Simulation summary

| Formula | Symmetry | System | Method | Remark | A_iso(¹³⁹La) [MHz] | Anisotropic ¹³⁹La hyperfine coupling constant b (A∥ = a + 2b) [MHz] |
|---|---|---|---|---|---|---|
| hexagonal lanthanum(III) oxide | P-3m1 | N_O–Ge_La, charge +1, spin 1/2, on the O site with 4 La at a mean 2.39 Å, about C1 symmetry, nucleus: La with 7 O at 2.34 to 2.88 Å and 1 N at 3.04 Å, 3.04 Å from the atom with the most spin | r²SCAN on HSE06 geometries | this charge is never the stable one; the isotropic part lacks core polarization | -13.1 | -0.28 |